First-principles data

[PBEsol] monoclinic Al1 In3 N1 P3 (space group Cm): volume = 21.1 Å^3/atom
[LDA] rhombohedral Al1 As4 Ga5 P2 (space group R3), uniaxial strain ∥ [1-100]: +2.4%: volume = 21.8 Å^3/atom
[PET-OMat-S (machine-learned potential)] tetragonal Fe6 Sb1 Si1 (space group P4/mmm): volume = 12.1 Å^3/atom
[SCAN+rVV10] cubic ordered Sn0.25Ge0.75Te (space group Pm-3m): volume = 27.4 Å^3/atom